We ran rev-vdW-DF2 on BH2 on I/Mo(110) at an I precoverage of 6.2 atoms/nm² (1.12 nm² cell) and found that its shortest adsorbate-to-substrate B–Mo bond distance is 2.19 angstrom, its shortest adsorbate-to-substrate H–Mo bond distance is 1.86 angstrom and its longest B–H bond in the adsorbed species is 1.31 angstrom.